one-shot HSE06 on r²SCAN+rVV10 orbitals and geometries predicts that a slab model of the orthorhombic Pca21 Hf0.5Zr0.5O2 (001) surface (free-standing, 2 cation layers) (polar axis c, Hf and Zr in alternate planes, with 1 × (OH⁻ added on the positive face and H⁺ added on the negative face) per 26 Å² cell) (remark: not checked against measurements) has a parent-crystal ΔE vs. bulk monoclinic (P21/c) of 66.7 meV per cation.
r²SCAN on r²SCAN+rVV10 geometries predicts that a free-standing (011) film of 5 cation layers cut from antipolar orthorhombic (Pbca) HfO2 (indexed on a 10.0 × 5.2 × 5.0 Å cell, bare) (remark: not checked against measurements) has a parent-crystal ΔE vs. bulk monoclinic (P21/c) of 44.1 meV per cation.